With DFT (r2SCAN), we obtain for a silver dopant on a silicon site in SiO2 (Im-3m, #229) (1 in 8) a unit-cell parameter a of 10.19 Å, an average bond length at the dopant site (4 nearest neighbors) of 1.981 Å and a change in cell volume per atom of 8.744 %.